Calculated properties

DFT (r2SCAN) predicts that LaNiAuSn2 intermetallic [#129] has a mean Bader charge on lanthanum atoms of 1.55 e, a mean Bader charge on nickel atoms of -0.66 e, a mean Bader charge on gold atoms of -0.88 e and a mean Bader charge on tin atoms of 0.00 e.
DFT (r2SCAN) predicts that CoIr2Zn intermetallic [#160] has a hyperbolic spectral bandwidth Δ(ħω) of 0.00 eV and an average interband ε₂ between 800 and 2500 nm of 47.
r²SCAN+U predicts that CuHgCoF6 [C2/c] has a size of the spin moment per copper atom with spin-orbit interaction included of 0.76 μB and a size of the spin moment per cobalt atom with spin-orbit interaction included of 2.63 μB.
DFT (r2SCAN) gives TlH2F3 [C2/c] a Tl 6s orbital occupancy per atom of 1.9, an occupied Tl 6s band centre relative to the VBM of -1.62 eV, a Tl 6p orbital occupancy per atom of 0.4, an occupied Tl 6p band centre relative to the VBM of -3.14 eV, a H 1s orbital occupancy per atom of 0.3 and an occupied H 1s band centre relative to the VBM of -6.47 eV.
DFT (r2SCAN) predicts that La3CuGa3 intermetallic [#12] has an electric field gradient Vzz at Cu of 5.33 ×10²¹ V/m², an EFG asymmetry parameter η at the Cu site of 0.26, a magnitude of the Cu quadrupole coupling constant of 28.4 MHz and a position of the highest-frequency peak in the copper NQR spectrum of 14.4 MHz.
r²SCAN+U+rVV10 gives Br1 Cl4 Fe1 Pb1 [#2] an average QTAIM atomic volume of Pb of 24.9 Å^3, an average QTAIM atomic volume of Fe of 11.2 Å^3, an average QTAIM atomic volume of Br of 39.1 Å^3 and an average QTAIM atomic volume of Cl of 32.0 Å^3.
r²SCAN+rVV10 predicts that NbVS4 (niobium vanadium sulfide) [#6] has an atomic volume of 19 A^3/atom.
DFT (r2SCAN) predicts that Sr2Ir2In3Sn intermetallic [#8] has an ε2^inter(3 eV) of 11 and an ε2^inter(5 eV) of 5.9.